DFT results

dimerized (100) face of Si$_{0.5}$Ge$_{0.5}$ (2×1 reconstruction, every dimer atom singly H-terminated), reaction BuSH → SBu* + H* (by S-H scission, opening one of the surface's Si-Ge bonds; BuSH = butanethiol), 1.22 nm² cell
functional: r2SCAN+rVV10
remark: one random arrangement of the alloy; the saddle covers only part of the step
H-Ge distance at the transition state (a bond that the reaction forms): 2.71 Å
S-Si distance at the transition state (a bond that the reaction forms): 2.28 Å
S-H distance at the transition state (a bond that the reaction breaks): 1.36 Å
Ge-Si distance at the transition state (a bond that the reaction breaks): 3.68 Å
lower bound on the transition state's imaginary frequency: 83 cm-1
zero-point correction to the transition-state energy (relative to the separated reactants): 0.03 eV

Ge(111):Cl, reaction SiH2Cl2(g) + Cl* → H* + SiHCl3(g) (exchange with a surface group; the two bonds swap partners) at a surface Ge atom, 1.25 nm² cell
functional: r2SCAN+rVV10
H-Ge distance at the transition state (a bond that the reaction forms): 1.78 Å
Si-Cl distance at the transition state (a bond that the reaction forms): 2.35 Å
H-Si distance at the transition state (a bond that the reaction breaks): 1.77 Å
Ge-Cl distance at the transition state (a bond that the reaction breaks): 2.47 Å
lower bound on the transition state's imaginary frequency: 376 cm-1